compound & symmetry & case & theory & remark & result \\
\hline
gaseous SnH3(SiH3) & - & - & PBE0-D3(BJ) & - & distance from the central Sn to the ligand H atom 1.709 Å; distance from the central Sn to the ligand Si atom 2.561 Å; intrinsic atomic orbital charge on the central Sn 0.43 e; QTAIM atomic charge q(Sn) at the central atom 1.07 e \\
gaseous GeCl2I⁺ & - & singlet, cation of: dichloroiodogermyl radical & ωB97X-D3(BJ) & - & zero-point vibrational energy 0.107 eV \\
initially clean Ge(100)-p(2×2) with buckled dimers after adsorption of 6.3 Cl atoms per nm² & - & surface unit cell of 1.28 nm² & r²SCAN+rVV10 & - & Q$_{Bader}$ (mean, before modification) of surface Ge that ends up bonded to 1 added Cl 0.07 e; mean Bader charge of surface Ge bonded to 1 added Cl, after modification 0.52 e; starting mean length of the surviving Ge–Ge back bonds at surface Ge to which 1 added Cl will be bonded 2.500 Å; mean bond distance from surface Ge carrying 1 added Cl to its back-bonded Ge neighbours, intact bonds, after modification 2.472 Å \\
AlNi & Pm$\bar{3}$m & point defect Cr$_{\mathrm{Al}}$ & RPBE & not checked against measurements & formation energy relative to the most stable Cr site in the extreme Ni-rich limit, where a native defect has zero formation energy 0.00 eV; formation energy relative to the most stable Cr site in the extreme Al-rich limit, where a native defect has zero formation energy 0.74 eV; defect formation energy relative to the lowest-energy Cr site, with chemical potentials halfway between their extremes 0.00 eV \\
Ru(cyclo[C(CHCH3)CHCHCHCH]) adsorbed on Al-terminated RuAl(100) & - & - & rev-vdW-DF2 & - & d(Ru_ads–Al_surf), shortest 2.40 Å; minimum Ru(ads)-Ru(surf) bond distance 2.94 Å; d(C_ads–Al_surf), shortest 2.14 Å; maximum C–C bond distance in the adsorbate 1.54 Å; max. Ru-C bond length (adsorbate) 2.43 Å \\
additional C atom in a-Ti$_{42}$Si$_{8}$N$_{50}$ & - & in one cell, at the most stable site, with nearby atoms Si 1.84, Si 1.91, Ti 2.16, Ti 2.28, Ti 2.31, Ti 2.39 Å away & DFT-r2SCAN & a learned potential made the glass & Bader charge on C -2.60 e; approximate V̄_C per atom 0.8 Å^3; maximum host-atom displacement (Si atom) 0.76 Å \\
splitting of Si(OSiH$_{3}$)$_{2}$(CH$_{3}$)–OSiH$_{3}$ (a cluster mimicking low-k organosilica) at the Si–O bond by HF under aqueous conditions & - & 3 extra explicit H2O, [etchant] = 1 M, associative pathway & DLPNO-CCSD(T)/CBS//B3LYP-D4 plus ωB97M-V/SMD solvation & this method missed its lab check & maximum Gibbs energy rise from the reactants or any minimum to a later transition state at 25 °C 87.1 kJ/mol; common logarithm of the transition-state theory (TST) rate per bond per second in 1 molar etchant at 25 °C -2.5 \\
reaction Al(Cp)* → Al* + (Cp)* on Al-terminated θ-CuAl2(001) & - & - & optB88-vdW//rev-vdW-DF2 & this method puts whole depositions too far uphill & Δ$_{r}$E for separately adsorbed species -0.37 eV \\